r²SCAN+rVV10 gives Sb8S3 (R-3m) a solar absorptance at zero transmittance of 45 %, a daylight transmission at 10 nm thickness of 12 %, a hyperbolic spectral bandwidth Δ(ħω) of 0.00 eV and an average interband ε₂ between 800 and 2500 nm of 21.